Simulation summary

A neutral Co monovacancy (V_Co) in hexagonal CoCN2 in P63/mmc, no. 194 (supercell size: 32 atoms, reference: pure elements) was studied in DFT-PBEsol, where its defect formation enthalpy ΔHf equals -0.5 eV.

Within DFT-PBEsol, substitutional C on the N site (C_N) (site 3 of 4) in hexagonal tantalum niobium nitride Ta2Nb5N7 in P-6m2, no. 187 (dopant: C, 14.3%) is found to have a theoretical energy separation between the highest filled and lowest empty states of 0.000 eV.

Ag4Cl2IBr in I-4 was studied in AM05 (remark: doubtful: it includes the strain energy of another functional's geometry), where its E_mix (ref. Ag2ClBr and Ag2ClI, both I-42d) equals 0.344 meV per atom.

A neutral Sn monovacancy (V_Sn) in monoclinic Ba3Pt7Sn2 intermetallic in C2/m, no. 12 (supercell size: 36 atoms, reference: pure elements) was studied in DFT-PBEsol, where its defect formation enthalpy ΔHf equals 1.3 eV.

Within PET-MAD-S 1.6 (machine-learned potential), the (110) surface of RuRhAlSi in F-43m (10.4 Å film) is found to have a surface formation energy of 1.9 J m-2.

Within DFT-r2SCAN, a (100)-oriented tetragonal barium ruthenium iridium arsenide BaRuIrAs2 surface in I-4m2, no. 119 (film 4.1 angstroms in thickness) is found to have a surface formation energy of 1.2 J m-2.

monoclinic CaSb7Te6 in Cm, no. 8 (intermediate pair configuration) was studied in DFT-PBEsol (remark: doubtful), where its energy change ΔE on forming the pair from isolated defects equals 1.705 eV.

Within GFN1-xTB (tight binding), substitutional B on the Ge site (B_Ge) (site 2 of 2) in monoclinic Ge2Si3C3 in Pm, no. 6 (1 out of 8) is found to have a density of states within about 0.4 eV of the Fermi energy of 0.083 states/eV per atom.

Within DFT-HSE06, substitutional Pt on the Ir site (Pt_Ir) in tetragonal W2Ru5Ir intermetallic in I4/mmm, no. 139 (1 out of 4) is found to have a density of states within about 0.4 eV of the Fermi energy of 0.582 states/eV per atom.

a (100)-oriented monoclinic indium gallium antimonide In5GaSb6 surface in C2, no. 5 (film 20.5 angstroms in thickness) was studied in PBEsol+D3(BJ), where its theoretical minimum vertical band gap equals 0.303 eV.

Within DFT-HSE06, a (100)-oriented tetragonal silver cadmium aluminum sulfide AgCd2AlS4 surface in I-42m, no. 121 (film 11.5 angstroms in thickness) is found to have a theoretical VBM–CBM gap of 2.3 eV.

A neutral Y vacancy in a sheet of YSiTe3 (40-atom cell) was studied in DFT-r2SCAN, where its WF equals 5.9 eV.

Within DFT-r2SCAN, substitutional Cl on the S site (Cl_S) (8-fold site) in tetragonal cesium copper sulfide CsCu4S3 in P4/mmm, no. 123 (dopant: Cl, 16.7%) is found to have an a-axis lattice constant of 3.989 angstrom, a cell parameter along the c axis of 9.947 angstrom, a mean distance between the dopant and its 8 nearest neighbours of 2.757 angstrom and a relative change in volume per atom of 4.943 %.

Within PET-OMat-S (machine-learned potential), monoclinic TaWCo3 intermetallic in Cc, no. 9 is found to have a Voigt–Reuss–Hill shear modulus of 72.07 GPa, a Young's modulus (Voigt–Reuss–Hill average) of 196.6 GPa, a frequency of the highest optical mode at Γ in the computed cell of 312.9 cm⁻¹, an E_mix (ref. Ta2Co3 and W2Co3, both Fdd2) of -4.376 meV per atom, a Poisson's ratio from the Hill-averaged bulk and shear moduli of 0.364 and a polycrystalline longitudinal sound velocity of 4.941 km/s.

Within DFT-HSE06, a (010)-oriented orthorhombic titanium hafnium niobium oxide TiHf2NbO8 surface in Cmmm, no. 65 (film 10.2 angstroms in thickness) is found to have a net magnetic moment μ of 0.0 Bohr magnetons per atom.

Within DFT-HSE06, hexagonal Y3Rh3In2 intermetallic in P63/mcm, no. 193 is found to have a density of states within about 0.4 eV of the Fermi energy of 0.507 states/eV per atom.

A (10-10)-oriented film of titanium bismuth phosphide Ti6Bi2P (approximately 12 Å thick, indexed in the ordered unit cell, with Sc on the outermost Ti sites) was studied in DFT (LDA) (remark: doubtful), where its WF equals 3.4 eV.

Substitutional Ca on the Mo site (Ca_Mo) in trigonal molybdenum phosphide MoP in P3m1, no. 156 (1 out of 18) was studied in DFT-r2SCAN, where its density of states within about 0.4 eV of the Fermi energy equals 0.396 states/eV per atom.

Within DFT-r2SCAN, orthorhombic bismuth indium telluride Bi3InTe6 in Cmc21, no. 36 (remark: doubtful) is found to have an electron band mass of 0.18 m0.

orthorhombic ordered In0.6Al0.2Ga0.2P in C2221, no. 20 was studied in GFN1-xTB (tight binding), where its Voigt–Reuss–Hill shear modulus equals 29.80 GPa, its Young's modulus (Voigt–Reuss–Hill average) equals 78.42 GPa, its frequency of the highest optical mode at Γ in the computed cell equals 379.4 cm⁻¹, its E_mix (ref. In3Ga2P5 and In3Al2P5, both I-4m2) equals -15.40 meV per atom, its Poisson's ratio from the Hill-averaged bulk and shear moduli equals 0.316 and its Vickers hardness (empirical model) equals 4.500 GPa.

A neutral H interstitial in HfTaTi2Se8 in Cm (36-atom cell, from the pure elements) was studied in MACE-MPA-0 (machine-learned potential) (remark: doubtful: it includes the strain energy of another functional's geometry), where its defect formation enthalpy ΔHf equals 0.7 eV.

triclinic Li2IrI3Br3 in P1, no. 1 was studied in LAK (remark: doubtful: it includes the strain energy of another functional's geometry), where its E_mix (ref. Li2IrBr6 and Li2IrI6, both P-31m) equals -0.755 meV per atom.

Within DFT-PBEsol, a neutral N interstitial in WRh3 in C2/m (32-atom cell) is found to have a density of states within about 0.4 eV of the Fermi energy of 0.758 states/eV per atom.

monoclinic ordered Al2Te2.5S0.5 in Cm, no. 8 was studied in PET-OMat-S (machine-learned potential), where its Voigt–Reuss–Hill shear modulus equals 13.19 GPa, its Young's modulus (Voigt–Reuss–Hill average) equals 32.40 GPa, its frequency of the highest optical mode at Γ in the computed cell equals 410.0 cm⁻¹, its E_mix (ref. Al2S3 and Al2Te3, both I41md) equals -0.419 meV per atom, its Poisson's ratio from the Hill-averaged bulk and shear moduli equals 0.228 and its polycrystalline longitudinal sound velocity equals 3.132 km/s.